{"formula": "SnMo2VS8", "sg": "P-6m2", "xc": "PBE+D3(BJ)", "calculated density [g/cc]": 4.707, "⟨dNN⟩ [Å]": 2.435, "lattice parameter a [Å]": 3.262, "c [Å]": 23.67, "⟨dNN⟩ (Sn site, 6-fold coordination) [Å]": 2.515}
{"formula": "monoclinic Au4N3Cl3", "sg": "No. 5", "xc": "DFT (PBE)", "calculated density [g/cc]": 7.934, "⟨dNN⟩ [Å]": 2.138, "lattice parameter a [Å]": 11.56, "b [Å]": 5.139, "c [Å]": 8.149, "conventional unit cell angle β [°]": 126.0}
{"formula": "rhombohedral ordered SnZr0.5Ti0.5O3", "sg": "No. 160", "xc": "r2SCAN meta-GGA", "calculated density [g/cc]": 5.766, "⟨dNN⟩ [Å]": 2.004, "lattice parameter a [Å]": 5.749, "c [Å]": 14.27, "min. NN distance for Sn [Å]": 2.217}
{"formula": "K2TaSbO6", "sg": "P4/mmm", "xc": "DFT (PBEsol)", "calculated density [g/cc]": 6.271, "⟨dNN⟩ [Å]": 2.153, "lattice parameter a [Å]": 3.988, "c [Å]": 7.940, "⟨dNN⟩ (Sb site, 6-fold coordination) [Å]": 1.992}